Task: estimate the GGA-PBEsol result for the (10-10) surface of Hf6ZrTi2 in P6/mmm (16.8 Å film).
Answer: WF 3.46 eV

Task: estimate the vdW-DF3-opt1 result for the (100) surface of CaRhSb2 in P4/nmm (10.8 Å film).
Answer: WF 4.26 eV